Computed values

At the DFT (PBEsol) level, SrMgSe₂ (space group P4/mmm) shows a Debye temperature ΘD from the average sound velocity of 303.8 K.